Crystal; System; Theory; Remark; Result
TiO2 (anatase, 12 f.u.) with Ti partially replaced by 4 Mg and 8 Sb; energetically preferred among the configurations studied, no residual stress, space group No. 8 (Cm), a ≤ b (ideal anatase host axes), monodomain at 0 K with strain held fixed; LDA; the same calculation in r2SCAN+rVV10 missed its lab check; "permittivity between fields of ±1 MV/cm (along b) 9.70; polarization induced by 1 MV/cm (along b) 0.77 μC/cm²; energy density stored at 1 MV/cm (along b) 0.38 J/cm³"
SrTiO3 (perovskite, 8 f.u. cell, 6 Ba in place of Sr, 6 Zr in place of Ti); one SQS cell, no residual stress, Cm, pseudocubic axes a ≤ b ≤ c, single domain, 0 K, strain held fixed; r2SCAN+rVV10 with PBEsol's Born charges and ε∞; "not checked against measurements; the cell is polar, so this may be a frozen ferroelectric's response; omits the quantum motion that keeps real SrTiO3 non-polar"; "permittivity between fields of ±1 MV/cm (along b) 73.7; polarization induced by 1 MV/cm (along b, in the stiffer sense) 5.93 μC/cm²; energy density stored at 1 MV/cm (along b, in the stiffer sense) 2.82 J/cm³; polarization induced by 1 MV/cm (along b, in the softer sense) 6.95 μC/cm²; energy density stored at 1 MV/cm (along b, in the softer sense) 3.42 J/cm³"
perovskite superlattice with SrTiO3 and SrZrO3 layered parallel to the (001) plane; 1/3 period, free-standing, monoclinic Pc, apc ≤ bpc, one domain at 0 K, constant strain; GGA-PBEsol; "not checked against measurements; the cell is polar, so this may be a frozen ferroelectric's response; omits the quantum motion that keeps real SrTiO3 non-polar"; "permittivity between fields of ±1 MV/cm (normal to the layers) 50.7; polarization induced by 1 MV/cm (normal to the layers, in the stiffer sense) 4.38 μC/cm²; energy density stored at 1 MV/cm (normal to the layers, in the stiffer sense) 2.17 J/cm³"
(Zn + Sb)-doped rutile TiO2 (16-f.u. cell, Ti sites substituted with 1 Zn and 2 Sb); lowest in energy of the configurations sampled, zero-stress P1 structure, undistorted rutile axes a ≤ b, monodomain at 0 K with strain held fixed; GGA-PBEsol; "the same calculation in r2SCAN+rVV10 missed its lab check; the rutile cell can't hold a distortion that may lower it; functionals disagree on whether it's polar; the cell is polar, so this may be a frozen ferroelectric's response; undoped rutile TiO2 comes out much too soft"; "permittivity between fields of ±1 MV/cm (along c) 294; polarization induced by 1 MV/cm (along c, in the stiffer sense) 24.93 μC/cm²; energy density stored at 1 MV/cm (along c, in the stiffer sense) 7.68 J/cm³; polarization induced by 1 MV/cm (along c, in the softer sense) 26.95 μC/cm²; energy density stored at 1 MV/cm (along c, in the softer sense) 8.97 J/cm³"
CaTiO3 (perovskite, 8 f.u. cell, 1 Sr in place of Ca, 1 Hf in place of Ti); 1 SQS cell, unstressed, sp. gr. P1, apc ≤ bpc ≤ cpc, monodomain, 0 K, const. strain; r2SCAN+rVV10 with PBEsol's Born charges and ε∞; "this method missed its lab check; the perovskite cell's tilts and polarity may come from its cation order; the cell is polar, so this may be a frozen ferroelectric's response; r2SCAN+rVV10 overestimates undoped CaTiO3's permittivity"; "permittivity between fields of ±1 MV/cm (along a) 160; polarization induced by 1 MV/cm (along a, in the stiffer sense) 13.99 μC/cm²; energy density stored at 1 MV/cm (along a, in the stiffer sense) 4.55 J/cm³; polarization induced by 1 MV/cm (along a, in the softer sense) 14.18 μC/cm²; energy density stored at 1 MV/cm (along a, in the softer sense) 5.15 J/cm³"
NaCl-type CaO with 1 Be substituted for Ca per 16 formula units; zero-stress R3m structure, apc ≤ bpc ≤ cpc, single domain, fixed strain, T = 0 K; LDA; not checked against measurements; "permittivity between fields of ±1 MV/cm (along c) 13.8; polarization induced by 1 MV/cm (along c, in the stiffer sense) 1.13 μC/cm²; energy density stored at 1 MV/cm (along c, in the stiffer sense) 0.56 J/cm³; polarization induced by 1 MV/cm (along c, in the softer sense) 1.13 μC/cm²; energy density stored at 1 MV/cm (along c, in the softer sense) 0.57 J/cm³"
SrTiO3 (perovskite, 8 f.u. cell, 1 Ca in place of Sr, 1 Zr in place of Ti); 1 SQS cell, unstressed, sp. gr. P1, apc ≤ bpc ≤ cpc, monodomain, 0 K, const. strain; LDA; "the same calculation in r2SCAN+rVV10 missed its lab check; the perovskite cell's tilts and polarity may come from its cation order; seems to include a switch that may be irreversible; the cell is polar, so this may be a frozen ferroelectric's response; omits the quantum motion that keeps real SrTiO3 non-polar"; "permittivity between fields of ±1 MV/cm (along b) 183; polarization induced by 1 MV/cm (along b, in the stiffer sense) 10.10 μC/cm²; energy density stored at 1 MV/cm (along b, in the stiffer sense) 4.14 J/cm³; polarization induced by 1 MV/cm (along b, in the softer sense) 22.05 μC/cm²; energy density stored at 1 MV/cm (along b, in the softer sense) 6.84 J/cm³"
8-formula-unit BaTiO3 perovskite supercell with 4 Pb substituted for Ba; single SQS realization, relaxed to zero stress then held at constant strain, P42mc symmetry, a ≤ b ≤ c in the pseudocubic frame, monodomain state at 0 K; r2SCAN+rVV10 with PBEsol's Born charges and ε∞; "this method missed its lab check; the cell is polar, so this may be a frozen ferroelectric's response"; "permittivity between fields of ±1 MV/cm (along b) 145; polarization induced by 1 MV/cm (along b) 12.75 μC/cm²; energy density stored at 1 MV/cm (along b) 5.93 J/cm³"
rutile TiO2 with 1 Er for Ti and 1 Ta for Ti in 16 formula units; lowest arrangement found, stress-free, space group Cm, the ideal rutile cell's axes a ≤ b, single domain at 0 K and fixed strain; GGA-PBEsol; "the same calculation in r2SCAN+rVV10 missed its lab check; the rutile cell can't hold a distortion that may lower it; functionals disagree on how polar it is; undoped rutile TiO2 comes out much too soft"; "permittivity between fields of ±1 MV/cm (along b) 276; polarization induced by 1 MV/cm (along b, in the stiffer sense) 24.20 μC/cm²; energy density stored at 1 MV/cm (along b, in the stiffer sense) 11.11 J/cm³; polarization induced by 1 MV/cm (along b, in the softer sense) 24.54 μC/cm²; energy density stored at 1 MV/cm (along b, in the softer sense) 11.20 J/cm³"
Dy/F co-substituted anatase TiO2 with 1 Dy on the Ti sublattice and 1 F on the O sublattice per 16 f.u.; lowest-energy arrangement found, stress-free, space group Pm, axes of the ideal anatase cell with a ≤ b, single domain at 0 K, clamped strain; r2SCAN+rVV10 with PBEsol's Born charges and ε∞; "this method missed its lab check; functionals give different space groups; seems to include a switch that may be irreversible; the cell is polar, so this may be a frozen ferroelectric's response"; "permittivity between fields of ±1 MV/cm (along b) 88.9; polarization induced by 1 MV/cm (along b, in the stiffer sense) 5.34 μC/cm²; energy density stored at 1 MV/cm (along b, in the stiffer sense) 2.60 J/cm³; polarization induced by 1 MV/cm (along b, in the softer sense) 10.23 μC/cm²; energy density stored at 1 MV/cm (along b, in the softer sense) 2.96 J/cm³"